Computed values

* MnV3Se8 (P-3m1): r2SCAN+rVV10 E_form -0.81 eV per atom
* ZrCu2Ga (Fm-3m): r2SCAN+rVV10+SOC E_form -0.34 eV per atom
* AgCuIn2Bi2 (F222): r2SCAN+SOC E_form 0.15 eV per atom
* In2Ga2SbAs3 (R3m): PBEsol E_form -0.19 eV per atom
* HgZn2S3 (P63mc): optB88-vdW (remark: doubtful: it includes the strain energy of another functional's geometry) E_form -0.66 eV per atom
* BeHg2Zn2Se5 (I-4m2): MACE-MPA-0 (machine-learned potential) E_form -0.49 eV per atom
* Ca3Sn2PbS6 (C2/m): PBEsol E_form -1.36 eV per atom
* Ta2Ru2CN3 (Pmm2): AM05 (remark: doubtful: it includes the strain energy of another functional's geometry) E_form -0.45 eV per atom
* BeZn3S2Se2 (Cmm2): PBEsol E_form -0.77 eV per atom
* Y2TiInN (P4/mmm): SevenNet-0 (machine-learned potential) E_form -0.98 eV per atom
* CdHg2ZnS4 (P3m1): PBEsol E_form -0.44 eV per atom
* Ta2TiN3 (Cm): LDA (remark: doubtful: it includes the strain energy of another functional's geometry) E_form -1.66 eV per atom
* V8MoWAl2 (I4/mmm): PET-OMat-S (machine-learned potential) E_form -0.11 eV per atom
* Sr2Cu2PAs (P-6m2): HSE06 E_form -0.94 eV per atom
* Cs2SI3ClBr2 (Fmm2): PBEsol E_form -0.96 eV per atom
* HgSnBi2 (I-42d): BEEF-vdW (remark: doubtful: it includes the strain energy of another functional's geometry) E_form 0.19 eV per atom
* Sc3Pd2Au (P4/mmm): r2SCAN+rVV10 E_form -0.90 eV per atom
* Ag2In3Sn (Fmm2): HSE06 E_form -0.02 eV per atom
* BaCaIrGa (R3m): PET-OMAD-S (machine-learned potential) E_form -0.42 eV per atom
* Hf3SSe5 (R3): rVV10 E_form -1.35 eV per atom
* tantalum(IV) carbide (TaC) (P-62m): RPA@r2SCAN E_form -0.18 eV per atom [lab value: TaC (cubic, Fm-3m): formation enthalpy = -142.7 kJ/mol (298 K)]
* Mn3CoNi2 (Pmmm): PBEsol (remark: not the ground state) E_form 0.02 eV per atom
* MgScGa6 (P4/mmm): optB86b-vdW E_form -0.28 eV per atom
* LaSiGe (P6/mmm): mBEEF (remark: doubtful: it includes the strain energy of another functional's geometry) E_form -0.59 eV per atom